With r2SCAN, we obtain for Ir6 Ru1 Zn1 (space group P4/mmm, no. 123) an interband contribution to ε2 at 3 eV of 18 and an interband contribution to ε2 at 5 eV of 7.5. With r2SCAN, we obtain for La3Cu2Ge3 (space group Cmcm) an interband contribution to ε2 at 3 eV of 13 and an interband contribution to ε2 at 5 eV of 8.8.